First-principles data

crystal	symmetry	system	method	remark	result
Mn3Co3AsP2	No. 189	sheared by +6.75% between the [1-100] and [11-20] axes	r²SCAN	doubtful: it includes the strain energy of another functional's geometry	strain energy per atom 16.53 meV atom⁻¹
AgFeGa4Se8	No. 5	sheared by +4.5% between the [010] and [100] axes	PET-OMat-S (machine-learned potential)	-	strain energy per atom 3.777 meV atom⁻¹; tangential stress 1.056 GPa